compound & space group & functional & volume per atom [Å³ per atom] \\
\hline
Ba2Au3 & Cmcm & PET-OMAD-S (machine-learned potential) & 29.4 \\